* reaction ZrI4* + AlCl3* → AlCl3I* + ZrI3* on Al-terminated D023-ZrAl3(110): rev-vdW-DF2 (remark: this method missed its lab check) E_a relative to separately adsorbed reactants 1.87 eV
* reaction Ni(dmap)2* + H* → Ni(dmap)* + Hdmap* on Ni/Si-terminated NiSi(111), Hdmap: 1-dimethylamino-2-propanol, dmap: 1-dimethylamino-2-propoxide: r2SCAN+rVV10//rev-vdW-DF2 (remark: the same calculation in rev-vdW-DF2 missed its lab check; the saddle is only one stage's, and another may be higher; the barrier may be far too high, as the path may not begin at the reactant's lowest pose; DFT didn't follow the whole path) E_a relative to separately adsorbed reactants 3.52 eV
* hydrogen-transfer step H2O2* + Me-amd* → OOH* + HMe-amd* over Co(0001), HMe-amd: N,N'-dimethylacetamidine, Me-amd: N,N'-dimethylacetamidinate: optB88-vdW//rev-vdW-DF2 (remark: the same calculation in rev-vdW-DF2 missed its lab check; a reactant or product has no intact minimum) E_a relative to separately adsorbed reactants 0.10 eV
* step in which adsorbed CH2CH(CH)O and adsorbed O react to give adsorbed CHCH(CH)O and adsorbed OH on Ir(100): rev-vdW-DF2 (remark: this method missed its lab check) E_a relative to separately adsorbed reactants 1.07 eV
* the reaction Ru(C2H5)Cp(CO)2* + O* → Ru(C2H5)Cp(CO)* + CO2* on Ru(0001) precovered with 7.5 O per nm², 1.59 nm² cell: r2SCAN+rVV10//rev-vdW-DF2 (remark: the same calculation in rev-vdW-DF2 missed its lab check on clean surfaces' barriers; an adsorbed state may be short-lived; the barrier may be far too high, as the path may not begin at the reactant's lowest pose; the barrier may be too low, as DFT didn't follow the whole path) E_a relative to separately adsorbed reactants 1.95 eV
* NH2* + O* -> NH* + OH* on Al/Cu-terminated θ CuAl2 (101): rev-vdW-DF2 (remark: this method missed its lab check) E_a relative to separately adsorbed reactants 1.34 eV
* Al(C2H5)_ads + H_ads → Al_ads + C2H6_ads on aluminum-terminated NiAl(100): optB88-vdW//rev-vdW-DF2 (remark: the same calculation in rev-vdW-DF2 missed its lab check) E_a relative to separately adsorbed reactants 1.89 eV
* elementary step Ti(CH3)* + H* ⟶ Ti* + CH4* on Si/Ti-terminated Ti5Si3(0001): RPBE//rev-vdW-DF2 (remark: the program warned about an electronic state; the saddle is only one stage's, and another may be higher; DFT didn't follow the whole path) E_a relative to separately adsorbed reactants 1.48 eV
* formation of Al(N(CH3)2)2Cl* and RuCl(CO)3* from Al(N(CH3)2)2* and RuCl2(CO)3* on the Al/Ru termination of RuAl(110): RPBE//rev-vdW-DF2 (remark: the barrier may be too low, as DFT didn't follow the whole path) E_a relative to separately adsorbed reactants 0.61 eV
* the reaction AlH2* + CuI* → AlH2I* + Cu* on Al/Cu-terminated η2-CuAl(001) (axes b < c < a): rev-vdW-DF2 (remark: this method missed its lab check; the saddle is only one stage's, and another may be higher; DFT didn't follow the whole path) E_a relative to separately adsorbed reactants 0.50 eV
* reaction Ni(CH2CHCH2)(Cp)* + O* → Ni(CH2CHCH2)* + cyclo[CH(O)CHCHCHCH]* on Ni(111): optB88-vdW//rev-vdW-DF2 (remark: the same calculation in rev-vdW-DF2 missed its lab check; the path may rise further; a lower minimum lies just before the saddle; only an estimate, as no saddle converged) E_a relative to separately adsorbed reactants 0.33 eV
* the reaction MoF6* + H* → MoF5* + HF* on Mo/Si-terminated tetragonal MoSi2(110): RPBE//rev-vdW-DF2 (remark: the saddle is only one stage's, and another may be higher; a lower path, on which other bonds change too, may exist; DFT didn't follow the whole path; the saddle is mainly another motion than the bond's breaking) E_a relative to separately adsorbed reactants 0.95 eV
* reaction ScCp3* + H* → ScCp2* + CpH* on Al/Sc-terminated Al3Sc(111) precovered with 6.9 H per nm², lateral cell area: 2.03 nm²: rev-vdW-DF2 (remark: this method missed its lab check on clean surfaces' barriers; the surface itself rearranges; the search may have missed a lower arrangement of the layer; a lower path, on which other bonds change too, may exist; only an estimate, as no saddle converged) E_a relative to separately adsorbed reactants 2.01 eV
* the reaction Si2H6* + I* → SiH3SiH2* + HI* on Si-terminated Mo3Si(110) precovered with 5.9 I per nm², 1.35 nm² cell: RPBE//rev-vdW-DF2 (remark: it may split as it lands; the barrier may be too high, as the path starts above the reactants' lowest state; the layer rearranges into a higher form than its reference, and a lower one may exist) E_a relative to separately adsorbed reactants 2.05 eV
* reaction Pt(CH3)2(cod)* + O* → Pt(cyclo[CH2CH2CHCHCH2CHCHCH])(CH3)2* + OH* on Pt(111), cod: 1,5-cyclooctadiene: optB88-vdW//rev-vdW-DF2 (remark: the same calculation in rev-vdW-DF2 missed its lab check) E_a relative to separately adsorbed reactants 1.04 eV
* the reaction Rh(hfac)(CO)2* + O* → Rh(CO)2* + CF3C(O)2CHC(CF3)O* on Rh(111) precovered with 7.6 O per nm², 1.57 nm² cell, hfac: hexafluoroacetylacetonate: optB88-vdW//rev-vdW-DF2 (remark: the same calculation in rev-vdW-DF2 missed its lab check on clean surfaces' barriers; the layer rearranges into a higher form than its reference, and a lower one may exist; the layer has a lower arrangement that the search missed; the search may have missed a lower arrangement of the layer; the barrier may be too low, as DFT didn't follow the whole path; DFT didn't follow the whole path) E_a relative to separately adsorbed reactants 2.02 eV
* reaction Ni(tmeda)Cl* + AlH(CH3)2Cl* → NiH(tmeda)Cl* + Al(CH3)2Cl* on Al-terminated Ni2Al3(10-11), tmeda: tetramethylethylenediamine: optB88-vdW//rev-vdW-DF2 (remark: the same calculation in rev-vdW-DF2 missed its lab check; the barrier may be far too high, as the path may not begin at the reactant's lowest pose) E_a relative to separately adsorbed reactants 1.05 eV
* the reaction MoH2(EtCp)2* + O* → MoH2(EtCp)* + cyclo[C(CH2CH3)(O)CHCHCHCH]* on Mo(110) precovered with 9.1 O per nm², 1.75 nm² cell: r2SCAN+rVV10//rev-vdW-DF2 (remark: the same calculation in rev-vdW-DF2 missed its lab check on clean surfaces' barriers; an adsorbate's ring lies on the surface, and has nearly left its metal; the barrier may be too low, as DFT didn't follow the whole path; DFT didn't follow the whole path) E_a relative to separately adsorbed reactants 1.95 eV
* reaction HfNI* + H* → HfN* + HI* on Hf/N-terminated HfN(100): RPBE//rev-vdW-DF2 (remark: freeing the products takes more than this barrier; the path's real top is probably higher; only an estimate, as no saddle converged; a reactant or product has no intact minimum) E_a relative to separately adsorbed reactants 2.72 eV
* surface reaction Si2H6* + Cl* ⟶ SiH3SiH2* + HCl* over Si-terminated CoSi2(111) with 9.0 nm⁻² of preadsorbed Cl, lateral cell area: 1.12 nm²: r2SCAN+rVV10//rev-vdW-DF2 (remark: the same calculation in rev-vdW-DF2 missed its lab check on clean surfaces' barriers; the surface itself rearranges; the layer rearranges into a higher form than its reference, and a lower one may exist; the barrier may be too high, as the path starts above the reactants' lowest state; may include a further rebuilding of the surface) E_a relative to separately adsorbed reactants 2.22 eV
* elementary step WBr5(ads) + H(ads) → WBr4(ads) + HBr(ads) on tetragonal WSi2(112) (Si termination) precovered with 7.2 H nm⁻², lateral cell area: 1.24 nm²: RPBE//rev-vdW-DF2 (remark: the layer rearranges into a higher form than its reference, and a lower one may exist; the barrier may be too high, as the path starts above the reactants' lowest state) E_a relative to separately adsorbed reactants 2.10 eV
* reaction ZrCp2Cl2* + SiI3* → ZrCp2Cl* + SiClI3* on Si-terminated ZrSi2(021) (axes c < a < b): RPBE//rev-vdW-DF2 (remark: close to its periodic image, so may depend on the cell's size; only an estimate, as no saddle converged; the top lies below the separated reactants or products) E_a relative to separately adsorbed reactants 0.81 eV
* reaction Ta((CH3)3CN)(N(CH3)2)2(NH2)* + H* → Ta((CH3)3CN)(N(CH3)2)(NH2)* + HN(CH3)2* on N-terminated ε-TaN(10-11): optB88-vdW//rev-vdW-DF2 (remark: the same calculation in rev-vdW-DF2 missed its lab check) E_a relative to separately adsorbed reactants 2.01 eV
* the reaction RhCl3* + H* → RhCl2* + HCl* on Al/Rh-terminated RhAl(110) precovered with 11.9 H per nm², 1.01 nm² cell: r2SCAN+rVV10//rev-vdW-DF2 (remark: the same calculation in rev-vdW-DF2 missed its lab check on clean surfaces' barriers; it may split as it lands; the layer rearranges into a higher form than its reference, and a lower one may exist) E_a relative to separately adsorbed reactants 1.89 eV